Calculated properties

Compound; Case; Theory; Remark; Result
a-InGaZnO4 (cooling rate 3 K/ps); In atom (bonded to 5 O at 2.07 to 2.34 Å), defect-free, melt-quenched sample 4; HSE06 on r2SCAN geometries; "such values missed their lab check, which had only other elements; a learned potential made the glass"; quadrupole coupling C_Q of ¹¹⁵In 253 MHz
CF4 on the 2×1 reconstructed Si(100) surface terminated by one H per dimer atom; molecular adsorption, coverage 0.85 nm⁻²; rev-vdW-DF2//r2SCAN+rVV10; not checked against measurements; adsorption energy (negative if bound) -0.14 eV